Calculated properties

Calculations on gaseous AlBr3(py) (name: tribromo(pyridine)aluminium) with binary-encounter-Bethe (BEB) theory on Hartree-Fock orbitals with an ωB97M-V threshold (remark: not checked against measurements) yield a total electron-impact ionization cross section at 70 eV of 25.5 Å², a total electron-impact ionization cross section at 100 eV of 24.3 Å², a total electron-impact ionization cross section at 200 eV of 18.7 Å², a total electron-impact ionization cross section at 500 eV of 10.7 Å² and a total electron-impact ionization cross section at 1000 eV of 6.42 Å².
Calculations on gaseous SnEt4 (name: tetraethyltin) with binary-encounter-Bethe (BEB) theory on Hartree-Fock orbitals with an ωB97M-V threshold (remark: not checked against measurements) yield a total electron-impact ionization cross section at 70 eV of 27.1 Å², a total electron-impact ionization cross section at 100 eV of 26.0 Å², a total electron-impact ionization cross section at 200 eV of 20.2 Å², a total electron-impact ionization cross section at 500 eV of 11.6 Å² and a total electron-impact ionization cross section at 1000 eV of 6.97 Å².
Calculations on gaseous GaBrI (name: bromoiodogallium) with binary-encounter-Bethe (BEB) theory on Hartree-Fock orbitals with an ωB97M-V threshold (remark: not checked against measurements) yield a total electron-impact ionization cross section at 70 eV of 12.0 Å², a total electron-impact ionization cross section at 100 eV of 11.1 Å², a total electron-impact ionization cross section at 200 eV of 8.35 Å², a total electron-impact ionization cross section at 500 eV of 4.82 Å² and a total electron-impact ionization cross section at 1000 eV of 2.94 Å².
With binary-encounter-Bethe (BEB) theory on Hartree-Fock orbitals with an ωB97M-V threshold, we obtain for gaseous thiophene (remark: not checked against measurements) a total electron-impact ionization cross section at 70 eV of 11.9 Å², a total electron-impact ionization cross section at 100 eV of 11.4 Å², a total electron-impact ionization cross section at 200 eV of 8.92 Å², a total electron-impact ionization cross section at 500 eV of 5.16 Å² and a total electron-impact ionization cross section at 1000 eV of 3.11 Å².
With binary-encounter-Bethe (BEB) theory on Hartree-Fock orbitals with an ωB97M-V threshold, we obtain for gaseous CrI2 (name: chromium diiodide) (remark: not checked against measurements; its ionization threshold is unsure; Hartree-Fock's electronic state may differ from DFT's) a total electron-impact ionization cross section at 70 eV of 13.6 Å², a total electron-impact ionization cross section at 100 eV of 12.5 Å², a total electron-impact ionization cross section at 200 eV of 9.30 Å², a total electron-impact ionization cross section at 500 eV of 5.27 Å² and a total electron-impact ionization cross section at 1000 eV of 3.16 Å².
With binary-encounter-Bethe (BEB) theory on Hartree-Fock orbitals with an ωB97M-V threshold, we obtain for gaseous MoCl2I (name: dichloroiodomolybdenum) (remark: not checked against measurements; Hartree-Fock's electronic state may differ from DFT's) a total electron-impact ionization cross section at 70 eV of 14.9 Å², a total electron-impact ionization cross section at 100 eV of 14.2 Å², a total electron-impact ionization cross section at 200 eV of 10.9 Å², a total electron-impact ionization cross section at 500 eV of 6.28 Å² and a total electron-impact ionization cross section at 1000 eV of 3.77 Å².
Calculations on gaseous WS3 (name: tungsten trisulfide) with binary-encounter-Bethe (BEB) theory on Hartree-Fock orbitals with an ωB97M-V threshold (remark: not checked against measurements; Hartree-Fock's electronic state may differ from DFT's) yield a total electron-impact ionization cross section at 70 eV of 15.5 Å², a total electron-impact ionization cross section at 100 eV of 14.5 Å², a total electron-impact ionization cross section at 200 eV of 10.9 Å², a total electron-impact ionization cross section at 500 eV of 6.15 Å² and a total electron-impact ionization cross section at 1000 eV of 3.67 Å².
With binary-encounter-Bethe (BEB) theory on Hartree-Fock orbitals with an ωB97M-V threshold, we obtain for gaseous Htfac (name: trifluoroacetylacetone (enol)) (remark: not checked against measurements) a total electron-impact ionization cross section at 70 eV of 13.5 Å², a total electron-impact ionization cross section at 100 eV of 14.2 Å², a total electron-impact ionization cross section at 200 eV of 12.5 Å², a total electron-impact ionization cross section at 500 eV of 7.96 Å² and a total electron-impact ionization cross section at 1000 eV of 4.99 Å².
Calculations on gaseous GeCl2(OiPr) (name: dichloro(isopropoxo)germanium) with binary-encounter-Bethe (BEB) theory on Hartree-Fock orbitals with an ωB97M-V threshold (remark: not checked against measurements) yield a total electron-impact ionization cross section at 70 eV of 17.7 Å², a total electron-impact ionization cross section at 100 eV of 17.3 Å², a total electron-impact ionization cross section at 200 eV of 13.7 Å², a total electron-impact ionization cross section at 500 eV of 8.04 Å² and a total electron-impact ionization cross section at 1000 eV of 4.86 Å².
Calculations on gaseous PtS2 (name: platinum disulfide) with binary-encounter-Bethe (BEB) theory on Hartree-Fock orbitals with an ωB97M-V threshold (remark: not checked against measurements; its ionization threshold is unsure; Hartree-Fock's electronic state may differ from DFT's; spin-contaminated) yield a total electron-impact ionization cross section at 70 eV of 12.1 Å², a total electron-impact ionization cross section at 100 eV of 11.7 Å², a total electron-impact ionization cross section at 200 eV of 9.19 Å², a total electron-impact ionization cross section at 500 eV of 5.39 Å² and a total electron-impact ionization cross section at 1000 eV of 3.26 Å².
Calculations on gaseous GaMe2(CH2Ph) (name: (benzyl)dimethylgallium) with binary-encounter-Bethe (BEB) theory on Hartree-Fock orbitals with an ωB97M-V threshold (remark: not checked against measurements) yield a total electron-impact ionization cross section at 70 eV of 24.0 Å², a total electron-impact ionization cross section at 100 eV of 23.3 Å², a total electron-impact ionization cross section at 200 eV of 18.6 Å², a total electron-impact ionization cross section at 500 eV of 11.0 Å² and a total electron-impact ionization cross section at 1000 eV of 6.77 Å².
Calculations on gaseous Ga(CF3) (name: (trifluoromethyl)gallium) with binary-encounter-Bethe (BEB) theory on Hartree-Fock orbitals with an ωB97M-V threshold (remark: not checked against measurements) yield a total electron-impact ionization cross section at 70 eV of 6.97 Å², a total electron-impact ionization cross section at 100 eV of 7.33 Å², a total electron-impact ionization cross section at 200 eV of 6.64 Å², a total electron-impact ionization cross section at 500 eV of 4.46 Å² and a total electron-impact ionization cross section at 1000 eV of 2.90 Å².
With binary-encounter-Bethe (BEB) theory on Hartree-Fock orbitals with an ωB97M-V threshold, we obtain for gaseous AlMe2(hfac) (name: (hexafluoroacetylacetonato)dimethylaluminium) (remark: not checked against measurements) a total electron-impact ionization cross section at 70 eV of 21.7 Å², a total electron-impact ionization cross section at 100 eV of 22.5 Å², a total electron-impact ionization cross section at 200 eV of 19.6 Å², a total electron-impact ionization cross section at 500 eV of 12.5 Å² and a total electron-impact ionization cross section at 1000 eV of 7.81 Å².
With binary-encounter-Bethe (BEB) theory on Hartree-Fock orbitals with an ωB97M-V threshold, we obtain for gaseous FeH2(CO) (name: carbonyldihydridoiron) (remark: not checked against measurements; Hartree-Fock's electronic state may differ from DFT's; a ground state's spin is unsure) a total electron-impact ionization cross section at 70 eV of 6.64 Å², a total electron-impact ionization cross section at 100 eV of 6.60 Å², a total electron-impact ionization cross section at 200 eV of 5.57 Å², a total electron-impact ionization cross section at 500 eV of 3.53 Å² and a total electron-impact ionization cross section at 1000 eV of 2.23 Å².
With binary-encounter-Bethe (BEB) theory on Hartree-Fock orbitals with an ωB97M-V threshold, we obtain for gaseous ZnMe(StBu) (name: (tert-butanethiolato)(methyl)zinc) (remark: not checked against measurements) a total electron-impact ionization cross section at 70 eV of 20.0 Å², a total electron-impact ionization cross section at 100 eV of 19.4 Å², a total electron-impact ionization cross section at 200 eV of 15.5 Å², a total electron-impact ionization cross section at 500 eV of 9.25 Å² and a total electron-impact ionization cross section at 1000 eV of 5.69 Å².
Calculations on gaseous cyclohexanone with binary-encounter-Bethe (BEB) theory on Hartree-Fock orbitals with an ωB97M-V threshold (remark: not checked against measurements) yield a total electron-impact ionization cross section at 70 eV of 14.9 Å², a total electron-impact ionization cross section at 100 eV of 14.8 Å², a total electron-impact ionization cross section at 200 eV of 12.1 Å², a total electron-impact ionization cross section at 500 eV of 7.20 Å² and a total electron-impact ionization cross section at 1000 eV of 4.39 Å².
Calculations on gaseous Rh(hfac) (name: (hexafluoroacetylacetonato)rhodium) with binary-encounter-Bethe (BEB) theory on Hartree-Fock orbitals with an ωB97M-V threshold (remark: not checked against measurements; Hartree-Fock's electronic state may differ from DFT's; a ground state's spin is unsure) yield a total electron-impact ionization cross section at 70 eV of 19.3 Å², a total electron-impact ionization cross section at 100 eV of 20.4 Å², a total electron-impact ionization cross section at 200 eV of 18.4 Å², a total electron-impact ionization cross section at 500 eV of 12.0 Å² and a total electron-impact ionization cross section at 1000 eV of 7.57 Å².
Calculations on gaseous Ni(MeCp)(OH) (name: hydroxo(methylcyclopentadienyl)nickel) with binary-encounter-Bethe (BEB) theory on Hartree-Fock orbitals with an ωB97M-V threshold (remark: not checked against measurements; its ionization threshold is unsure; Hartree-Fock's electronic state may differ from DFT's) yield a total electron-impact ionization cross section at 70 eV of 16.5 Å², a total electron-impact ionization cross section at 100 eV of 16.6 Å², a total electron-impact ionization cross section at 200 eV of 13.9 Å², a total electron-impact ionization cross section at 500 eV of 8.67 Å² and a total electron-impact ionization cross section at 1000 eV of 5.41 Å².
With binary-encounter-Bethe (BEB) theory on Hartree-Fock orbitals with an ωB97M-V threshold, we obtain for gaseous GaF(OH) (name: fluoro(hydroxo)gallium) (remark: not checked against measurements) a total electron-impact ionization cross section at 70 eV of 5.19 Å², a total electron-impact ionization cross section at 100 eV of 5.42 Å², a total electron-impact ionization cross section at 200 eV of 4.88 Å², a total electron-impact ionization cross section at 500 eV of 3.28 Å² and a total electron-impact ionization cross section at 1000 eV of 2.13 Å².
Calculations on gaseous YO(OH) (name: hydroxooxoyttrium) with binary-encounter-Bethe (BEB) theory on Hartree-Fock orbitals with an ωB97M-V threshold (remark: not checked against measurements; Hartree-Fock's electronic state may differ from DFT's) yield a total electron-impact ionization cross section at 70 eV of 9.01 Å², a total electron-impact ionization cross section at 100 eV of 8.91 Å², a total electron-impact ionization cross section at 200 eV of 7.32 Å², a total electron-impact ionization cross section at 500 eV of 4.42 Å² and a total electron-impact ionization cross section at 1000 eV of 2.71 Å².
With binary-encounter-Bethe (BEB) theory on Hartree-Fock orbitals with an ωB97M-V threshold, we obtain for gaseous RhMe(CO)3 (name: tricarbonyl(methyl)rhodium) (remark: not checked against measurements; Hartree-Fock's electronic state may differ from DFT's) a total electron-impact ionization cross section at 70 eV of 15.6 Å², a total electron-impact ionization cross section at 100 eV of 15.8 Å², a total electron-impact ionization cross section at 200 eV of 13.3 Å², a total electron-impact ionization cross section at 500 eV of 8.24 Å² and a total electron-impact ionization cross section at 1000 eV of 5.11 Å².
Calculations on gaseous Al(O)H (name: hydridooxoaluminium) with binary-encounter-Bethe (BEB) theory on Hartree-Fock orbitals with an ωB97M-V threshold (remark: not checked against measurements) yield a total electron-impact ionization cross section at 70 eV of 5.50 Å², a total electron-impact ionization cross section at 100 eV of 5.29 Å², a total electron-impact ionization cross section at 200 eV of 4.16 Å², a total electron-impact ionization cross section at 500 eV of 2.43 Å² and a total electron-impact ionization cross section at 1000 eV of 1.47 Å².
With binary-encounter-Bethe (BEB) theory on Hartree-Fock orbitals with an ωB97M-V threshold, we obtain for gaseous NbO(NH2)3 (name: triamidooxoniobium) (remark: not checked against measurements; Hartree-Fock's electronic state may differ from DFT's; a structure keeps a stray imaginary mode) a total electron-impact ionization cross section at 70 eV of 12.9 Å², a total electron-impact ionization cross section at 100 eV of 12.9 Å², a total electron-impact ionization cross section at 200 eV of 10.6 Å², a total electron-impact ionization cross section at 500 eV of 6.44 Å² and a total electron-impact ionization cross section at 1000 eV of 3.96 Å².
Calculations on gaseous PHEt (name: ethylhydridophosphorus) with binary-encounter-Bethe (BEB) theory on Hartree-Fock orbitals with an ωB97M-V threshold (remark: not checked against measurements) yield a total electron-impact ionization cross section at 70 eV of 9.63 Å², a total electron-impact ionization cross section at 100 eV of 9.15 Å², a total electron-impact ionization cross section at 200 eV of 6.99 Å², a total electron-impact ionization cross section at 500 eV of 3.98 Å² and a total electron-impact ionization cross section at 1000 eV of 2.38 Å².